Computed values

formula & space group & functional & result \\
\hline
Mg2O(SO4) & C2/m & DFT (r2SCAN) & α$_{e}$ 5.17; electron polaron binding energy 218 meV; m*$_{pol}$ (electron) 2.2 m0; hole Fröhlich parameter α$_{h}$ 19.7; mean LO phonon frequency ω$_{LO}$ 39 meV \\
alpha-quartz-type GaAsO4 & P3121 & DFT (r2SCAN) & α$_{e}$ 1.80; electron polaron binding energy 115 meV; m*$_{pol}$ (electron) 0.60 m0; mean LO phonon frequency ω$_{LO}$ 62 meV \\
K$_{3}$InP$_{2}$ & Ibam & r²SCAN+rVV10 and r²SCAN & α$_{e}$ 0.925; electron polaron binding energy 23 meV; m*$_{pol}$ (electron) 0.23 m0; hole Fröhlich parameter α$_{h}$ 2.77; hole polaron binding energy 71 meV; polaron effective mass m$_{p}$* (holes) 3.1 m0 \\
MgWO4 & P2/c & DFT (r2SCAN) & α$_{e}$ 3.14; electron polaron binding energy 274 meV; m*$_{pol}$ (electron) 4.3 m0; hole Fröhlich parameter α$_{h}$ 3.33; hole polaron binding energy 291 meV; polaron effective mass m$_{p}$* (holes) 5.1 m0 \\